First-principles data

[one-shot HSE06 on r2SCAN+rVV10 orbitals and geometries] a free-standing (001) film of 6 cation layers cut from polar orthorhombic (Pca21) HfO2, polar axis c, 1×2 cell, with 2 × (OH⁻ added on the positive face and H⁺ added on the negative face), doped with 1 La for Hf and 1 interstitial H per 52 Å² cell, dopants in the middle layers (remark: not checked against measurements): solution energy with chemical potentials set by H2O, hexagonal La2O3 and monoclinic HfO2 = 0.09 eV per La
[one-shot HSE06 on r2SCAN+rVV10 orbitals and geometries] a free-standing (100) film of 6 cation layers cut from polar orthorhombic (Pca21) Hf0.5Zr0.5O2, polar axis c, Hf and Zr in alternate planes, 1×2 cell, bare, doped with 1 La for Hf and 1 interstitial H per 51 Å² cell, dopants in the second cation layer at the face with the lower vacuum level before doping (remark: not checked against measurements; includes a move of the H to the surface): solution energy with chemical potentials set by H2O, hexagonal La2O3 and monoclinic HfO2 = -0.431 eV per La